LAK with a full core hole on r2SCAN geometries run on amorphous In-Ga-Zn oxide (In:Ga:Zn = 3:1:1), O atom (of a hydroxyl; neighbours Zn at 1.98 Å (which has 4 O), In at 2.10 Å (5 O); H at 0.973 Å; 0.97 Å from the defect) at interstitial H (charge +1; as a hydroxyl; nearest metals Zn at 2.4 Å, In at 2.6 Å, In at 2.7 Å, In at 2.8 Å and In at 3.4 Å), 1 eV broadening, energy scale calibrated to ZnO's measured peak (remark: not checked against measurements; a learned potential made the glass) finished: peak cross-section of the O K-edge absorption (the only peak) = 1.45 Mb